{"compound": "near-interface O vacancy complexed with 2 H atoms at a-SiO2/β-Ga2O3(-201)", "system": "site 1.0 Å deep in the β-Ga2O3 layer from interface 1", "method": "HISS", "remark": "one site in one model; a metastable level in HSE06; the passivant doesn't stay bonded at the defect; includes a wider rearrangement of the stack; the same calculation in HSE06 missed its lab check", "transition level above valence band of β-Ga2O3 (+4/+3) [eV]": 4.17}
{"compound": "C on O's site near the interface of amorphous Al2O3 on β-Ga2O3(-201)", "system": "site 0.8 Å deep in the β-Ga2O3 layer from interface 1", "method": "HISS", "remark": "one site in one model; includes a wider rearrangement of the stack; the same calculation in HSE06 missed its lab check", "transition level above valence band of β-Ga2O3 (+4/0) [eV]": 3.54}